DFT results

A neutral Rh vacancy (11-fold site) in Rh3Si2 (space group P-3m1) (30-atom cell) was studied in DFT-PBEsol, where its density of states N(E) averaged over approximately EF ± 0.4 eV equals 0.289 states/eV per atom. Si on the Al site (Si_Al) (site 1 of 5) in trigonal GaAl5Sb6 (space group #156) (site fraction 1/15) was studied in DFT-r2SCAN (remark: doubtful), where its ΔE_sub equals 1.76 eV. the (11-20) rhombohedral ZnSnBi2 surface (space group #160) (film thickness 6.9 Å) was studied in DFT-r2SCAN, where its density of states N(E) averaged over approximately EF ± 0.2 eV equals 0.553 states/eV per atom. Within DFT-PBEsol, the (11-20) rhombohedral B2NP surface (space group #160) (film thickness 10.2 Å) is found to have a work function Φ of 4.80 eV.